Simulation summary

Calculations on an O atom (bonded to 3 In and 1 Zn at 2.15 to 2.29 Å) in amorphous InGaZnO4 of low density (5.53 g/cm³) (defect-free, quenched sample 1) with DFT-r2SCAN (remark: such values missed their lab check; a learned potential made the glass) yield a C_Q (e²qQ/h) of ¹⁷O of -1.29 MHz and a η (EFG) of 0.82.